compound, symmetry, case, theory, result
Mg2C3, No. 12, +1.2% uniaxial strain along [001], GGA-PBEsol, E_strained − E_unstrained 0.345 meV atom⁻¹; uniaxial stress (tension positive) 0.911 GPa
SbRh3, No. 221, "+2.4% biaxial strain in the (001) plane, other dimensions held", PET-OMat-S (machine-learned potential), E_strained − E_unstrained 22.81 meV atom⁻¹; direction-averaged in-plane stress σ_ip (positive for tension) 9.454 GPa
orthorhombic LaGaO3, Pnma, +2.4% shear strain between [100] and [010], r²SCAN, E_strained − E_unstrained 2.076 meV atom⁻¹; stress in shear 1.969 GPa
Bi2TmO4Br, No. 123, -0.75% biaxial strain in the (001) plane, PBEsol+U, E_strained − E_unstrained 1.242 meV atom⁻¹; direction-averaged in-plane stress σ_ip (positive for tension) -1.763 GPa
Al2In3N2P3, No. 160, +2.4% uniaxial strain along [1-100], optB86b-vdW, E_strained − E_unstrained 3.498 meV atom⁻¹; uniaxial stress (tension positive) 2.517 GPa
Si4Ge3Sn, No. 8, -3% biaxial strain in the (001) plane, HSE, E_strained − E_unstrained 19.46 meV atom⁻¹; direction-averaged in-plane stress σ_ip (positive for tension) -4.588 GPa
Mg5SSeTe3, No. 160, -0.8% uniaxial strain along [0001], DFT-LDA, E_strained − E_unstrained 0.293 meV atom⁻¹; uniaxial stress (tension positive) -0.418 GPa
BeZnS2, R3m, -0.8% biaxial strain in the (0001) plane, r²SCAN, E_strained − E_unstrained 1.399 meV atom⁻¹; direction-averaged in-plane stress σ_ip (positive for tension) -1.502 GPa
Li2KF3, No. 71, +0.8% biaxial strain in the (010) plane, r²SCAN, E_strained − E_unstrained 0.405 meV atom⁻¹; direction-averaged in-plane stress σ_ip (positive for tension) 0.698 GPa
BaMg2O3, Immm, "-2.25% biaxial strain in the (010) plane, other dimensions held", MACE-MPA-0 (machine-learned potential), E_strained − E_unstrained 9.798 meV atom⁻¹; direction-averaged in-plane stress σ_ip (positive for tension) -5.541 GPa
NiAs-type BaO, -, "+2% biaxial strain in the (10-10) plane, other dimensions held", vdW-DF2, E_strained − E_unstrained 7.762 meV atom⁻¹; direction-averaged in-plane stress σ_ip (positive for tension) 2.860 GPa
graphite (C), No. 194, +1.2% shear strain between [11-20] and [0001], rVV10, E_strained − E_unstrained 0.018 meV atom⁻¹; stress in shear 0.055 GPa
Ga4InP4Sb, No. 160, +4.5% shear strain between [11-20] and [1-100], r²SCAN, E_strained − E_unstrained 7.021 meV atom⁻¹; stress in shear 2.127 GPa
wurtzite ZnO, P63mc, "-2.25% biaxial strain in the (10-10) plane, other dimensions held", PET-MAD-S 1.6 (machine-learned potential), E_strained − E_unstrained 12.43 meV atom⁻¹; direction-averaged in-plane stress σ_ip (positive for tension) -7.786 GPa
SrB2PtO6, R-3, "+3% biaxial strain in the (11-20) plane, other dimensions held", PET-MAD-S 1.6 (machine-learned potential), E_strained − E_unstrained 16.16 meV atom⁻¹; direction-averaged in-plane stress σ_ip (positive for tension) 6.944 GPa
Ruddlesden-Popper TiSr2O4, -, +1.5% biaxial strain in the (110) plane, PET-OMAD-S (machine-learned potential), E_strained − E_unstrained 4.807 meV atom⁻¹; direction-averaged in-plane stress σ_ip (positive for tension) 3.720 GPa